DFT results

1. AgZnGaS3 in Cm: hybrid DFT (HSE06) lattice constant a 12.99 Å, b 3.820 Å, lattice parameter c 5.688 Å, calculated density 4.433 g/cc, mean nearest-neighbor separation 2.325 Å, cell angle beta (conventional cell) 115.9 °
2. tetragonal Cs2Sr2PAs in P4mm: DFT (r2SCAN) lattice constant a 5.424 Å, lattice parameter c 8.215 Å, calculated density 3.757 g/cc, mean nearest-neighbor separation 3.253 Å, average bond length from As to its 4 closest atoms 3.126 Å